Formula & Space group & Method & Result \\
\hline
FrAm(SeO4)2 & P-1 & r2SCAN meta-GGA & mean Bader basin volume (Fr) 42.4 Å³; mean Bader basin volume (Am) 18.6 Å³; mean Bader basin volume (Se) 8.6 Å³; mean Bader basin volume (O) 18.8 Å³ \\
Zn₂NaBO₄ & I-42m, No. 121 & r2SCAN meta-GGA & mean electron mass 0.37 m_e \\
SrRb₂As₂O₆ & C2/m, No. 12 & r2SCAN shifted to the HSE06 gap & refractive index at 589 nm (along b) 1.72; refractive index at 589 nm (at 7° from a) 1.73; refractive index at 589 nm (nearly perpendicular to the ab plane) 1.77 \\
ordered Rb₁.₅K₀.₅OsO₄ & P-3m1, No. 164 & r2SCAN shifted to the HSE06 gap & refractive index at long wavelengths 1.81; electronic permittivity 3.26; refractive index at 589 nm 1.88; birefringence at long wavelengths 0.064; birefringence at 589 nm 0.065; onset of direct absorption at 1 per μm 2.55 eV \\
Al₇Tl₃S₁₂ & P2₁, No. 4 & HSE06 hybrid DFT & theoretical least direct gap 3.68 eV; theoretical band gap with spin-orbit coupling 3.30 eV; theoretical least direct gap with spin-orbit coupling 3.46 eV \\
AlGa₂Y₂ & Immm, No. 71 & r2SCAN meta-GGA & theoretical band gap 0.00 eV \\
NpHg₂Br₄ & P-1, No. 2 & r2SCAN+U & volume 34.4 Å³/atom \\
Au₂PdMg₆ & P-3m1, No. 164 & r2SCAN meta-GGA & states at the Fermi level 0.30 per eV per atom \\
Ga₂Rh₄FeMg & P4/mmm, No. 123 & r2SCAN meta-GGA & plasma frequency 4.15 eV; rms Fermi velocity 7.69 ×10⁵ m/s; resistivity times mean free path 23.4 ×10⁻¹⁶ Ω m²; lowest plasma frequency 3.66 eV; highest plasma frequency 4.38 eV; resistivity times mean free path along best axis 21.0 ×10⁻¹⁶ Ω m² \\
GaCuTe₄Cl₄ & P2₁/c, No. 14 & r2SCAN+rVV10 & electrons per atom (filled shells, Cu 3d) 9.8; band centre from the valence band top (filled shells, Cu 3d) -2.14 eV; electrons per atom (filled shells, Ga 4s) 0.9; band centre from the valence band top (filled shells, Ga 4s) -9.85 eV; electrons per atom (filled shells, Ga 4p) 1.5; electrons per atom (filled shells, Te 5s) 1.9 \\
PtCo₂CaSi₂ & Imma, No. 74 & r2SCAN meta-GGA & quadrupole coupling size (Co) 39.0 MHz; highest NQR line (Co) 8.30 MHz; field gradient Vzz (Si) -2.95 ×10²¹ V/m²; field gradient's asymmetry (Si) 0.91 \\
GaBiTeO₆ & P-31c, No. 163 & r2SCAN shifted to the HSE06 gap + spin-orbit coupling & refractive index at long wavelengths 2.14; electronic permittivity 4.60; refractive index at 589 nm 2.23; birefringence at long wavelengths 0.019; birefringence at 589 nm 0.028; Abbe number 17 \\